HSEsol gives Tl2BaHfTe4 in I-42m a computed VBM–CBM gap of 1.7 eV.

r2SCAN meta-GGA predicts that Sc6As5Se in C2/m has a ρ of 4.89 g/cc, an energy relative to the most stable decomposition products of -4 meV/atom, an E_coh per atom of 5.09 eV per atom and a DOS at the Fermi level of 0.19 per eV per atom.

r2SCAN meta-GGA gives the (11-20) surface plane of LiCu2Sn in P63/mmc a surface energy of 0.9 J/m^2.

r2SCAN meta-GGA predicts that RbK3Hg4Sb4Te10Se2 in Pm has a bulk modulus B0 of 12 GPa.

r2SCAN+rVV10 predicts that the (0001) surface plane of Ca4PbTe5 in R-3m has a surface energy of 0.5 J/m^2.

r2SCAN meta-GGA gives Ba2Ta5Nb10O32 in P1 a formation energy per atom of -3.0 eV per atom.

vdW-DF-cx predicts that Tl2SiTe3 in Pnma has a net magnetic moment μ of 0.0 μB/atom.

r2SCAN meta-GGA gives chalcopyrite InGaP2 in I-42d a formation energy per atom of -0.4 eV per atom.

r2SCAN+U gives CuPdO2 in Pmna a net magnetic moment μ of 0.0 μB/atom.

Boltzmann equation in r2SCAN predicts that NaCaTi2W2Co4GeAs5 in Pm has an off-diagonal share of the lattice thermal conductivity at 300 K from r2SCAN Boltzmann transport of 2.65 %, a κph anisotropy (most conductive over least conductive direction) at T = 300 K in r2SCAN of 4.7, a lattice thermal conductivity along the least conductive direction at 300 K (r2SCAN) of 2.33 W/m·K, a mean phonon Γ/ω (r2SCAN, 300 K) of 0.7 % and a lattice thermal conductivity (κxx + κyy + κzz)/3 at 300 K (r2SCAN, BTE) of 7.84 W/m·K.

r2SCAN meta-GGA gives LaAsO in P21/m a net magnetic moment μ of 0.0 μB/atom.

r2SCAN meta-GGA gives ZnGa5Al6Nb3O24 in Cm a volume per atom of 11 Å3/atom.

r2SCAN meta-GGA gives the (0001) surface of Cu6WO12 in R-3 an E_vac − EF of 7.2 eV.

r2SCAN meta-GGA predicts that the (102) surface plane of Ba2La2HfTi3O10N2 in P1 has a surface energy of 1.3 J/m^2.

r2SCAN meta-GGA gives Ba6Ru2NH12F in P4/mnc a shear elastic modulus of 27 GPa and a Young's modulus (Y) of 69 GPa.

r2SCAN meta-GGA gives LiBC in R3m a ρ of 2.06 g/cc, an energy relative to the most stable decomposition products of 50 meV/atom and an E_coh per atom of 5.51 eV per atom.